crystal; space group; system; expt.; functional; remark; result
β1-AlCu3; -; neutral Al-on-Cu antisite defect (next to 8 Cu), in the aluminum-rich limit, using a cell of 32 atoms; -; DFT (PBE); -; defect formation enthalpy ΔH_f -0.5 eV
CuAlTe2; R-3m; (11-20) surface, 4.0 Å film; -; DFT (PBE); -; "mean nearest-neighbor separation 2.482 Å; film thickness (nucleus to nucleus) 3.384 Å; shortest nearest-neighbor distance 2.425 Å"
Ge3CSi12; I-4m2; -; -; PET-MAD-S 1.6 (machine-learned potential); -; energy of mixing ΔE_mix (reference states: GeSi3 and CSi3, both in space group P-4m2) 63.33 meV per atom
ZnMgSSe; Pmm2; As on the Se site, 1 in every 8 substituted; -; PBE0@PBE; -; "calculated highest occupied to lowest unoccupied eigenvalue gap 1.917 eV; total spin magnetic moment of the cell 1 μB; maximum atom-resolved spin moment 0.244 μB"
MoW2S3Se3; Cm; -; -; DFT-LDA; -; directional harmonic mean hole mass ⟨1/m_h*⟩⁻¹ 0.750 m0
In2Sc6CN; Fm-3m; -; -; DFT-LDA; -; ΔE_f -1.1 eV atom⁻¹
SnSi3(10-10) surface; P-3m1; 3.5 Å thick hydrogen-passivated film; -; DFT (PBE); -; ionization potential 4.7 eV
γ-GaSe; -; two-dimensional structure, 4-layer stack; GaSe (phase not stated): electron affinity 3.35 eV; DFT-LDA; doubtful; electron affinity χ 4.1 eV
hexagonal GaTe; P63/mmc; two-dimensional structure, layer count 1; GaTe (C2/m): ionisation energy 4.95 eV; PBE+D3(BJ); -; ionization potential 5.3 eV
B11 CuTi; -; neutral vacancy on the Cu sublattice, simulation box of 32 atoms; -; DFT-LDA; -; average DOS within approximately ±0.4 eV of the Fermi level 0.664 states/eV per atom
NbTa3S7Se; P3m1; neutral vacancy on the S sublattice (site 5 of 7), simulation box of 36 atoms; -; r²SCAN+D3(BJ); -; average DOS within approximately ±0.4 eV of the Fermi level 0.554 states/eV per atom
AlGa2P3(100) surface; Imm2; 7.7 Å slab; -; DFT-LDA; -; ionization potential 5.7 eV